{"formula": "α-quartz SiO2(0001) with 9.7 geminal silanols per nm²", "case": "gain peak (mostly the O-H stretch of weakly hydrogen-bonded OH bonded to Si) in the infrared difference spectrum (after less before, reacting groups only, field normal to the surface, 20 cm-1 line width) of the step O-H* + HfCl4 → O-HfCl3* + HCl, 1.4 nm² cell", "xc": "r2SCAN+rVV10", "remark": "not checked against measurements; the product may have lower forms", "ΔI_IR gained per cell (equal-height single line) [km/mol]": 73}